DFT results

Q: What does B2GP-PLYP-D3(BJ)//ωB97X-D3(BJ) give for SiF$_2$I⁻ formation by electron attachment to gas-phase SiF$_2$I$_2$ with loss of a neutral iodine atom (remark: not checked against measurements)?
A: The thermochemical threshold energy at 0 K is 0.35 eV.

Task: estimate the PBE0-D3(BJ)//ωB97X-D3(BJ) result for the gas-phase ion-pair formation e⁻ + NEtMe → NEt⁺ (rearranged) + CH3⁻ + e⁻ (parent molecule: ethylmethylaminyl radical) (remark: not checked against measurements).
Answer: thermochemical threshold energy at 0 K 10.08 eV

Q: What does PBE0-D3(BJ)//ωB97X-D3(BJ) give for GeCl$_2$(OCH$_2$CF$_3$)⁻ formation by electron attachment to gas-phase GeCl$_3$(OCH$_2$CF$_3$) with loss of a neutral chlorine atom (remark: not checked against measurements)?
A: The thermochemical threshold energy at 0 K is -0.07 eV.

Q: What does CCSD(T)//ωB97X-D3(BJ) give for the gas-phase dissociative electron attachment e⁻ + Si2F6 → SiF3SiF2⁻ + F (parent molecule: hexafluorodisilane) (remark: not checked against measurements)?
A: The thermochemical threshold energy at 0 K is 4.35 eV.